compound & space group & case & method & net magnetic moment μ [μB per atom] \\
\hline
Fe$_2$ScO & I4$_1$/amd, #141 & in the unit cell of Fe$_2$InO & BEEF-vdW & 0.00 \\
HfTiAu2 & C2/m & +3.6% uniaxial strain along [100] & GGA-PBEsol & 0.33 \\
Ca$_2$Co$_3$Au & R-3m, #166 & - & HSE & 0.74 \\
SrRhBr$_6$ & R-3m, #166 & - & r²SCAN & 0.13 \\
Ir$_7$Ni & Fm-3m, #225 & - & SCAN+rVV10 & 0.28 \\
Pt7Ni & Fm-3m & - & GGA-PBEsol & 0.23 \\
Ni6ZnIn & P-6m2 & - & GGA-PBEsol & 0.21 \\
FeIr$_2$Zn & P4/mmm, #123 & (001) biaxial strain, ε = +2% & optB88-vdW & 0.00 \\